- gas-phase dissociative ionization e⁻ + Ir(acac)(C4H6) → Ir(acac) + 1,3-C4H6⁺ + 2 e⁻, acac: acetylacetonato, ligand: butadiene: B2GP-PLYP-D3(BJ)//ωB97X-D3(BJ) (remark: not checked against measurements) thermochemical threshold energy at 0 K 13.22 eV
- gas-phase dissociative electron attachment e⁻ + nPrOH → CH3CH2CHOH⁻ + H, parent molecule: 1-propanol: PBE0-D3(BJ)//ωB97X-D3(BJ) (remark: not checked against measurements) thermochemical threshold energy at 0 K 4.14 eV